orthorhombic HfInCuS₃ (Cmcm)
functional: r2SCAN
high-frequency dielectric constant: 10.2
lattice contribution to the static dielectric constant: 51.7
index of refraction: 3.19
birefringence δ: 0.246
below-gap reflectance: 0.273
high-frequency polarizability α_∞: 22.6 Å³ per formula unit

monoclinic Zn₂TeO₅ (C2/c)
functional: r2SCAN
ΔE_f: -1.37 eV per atom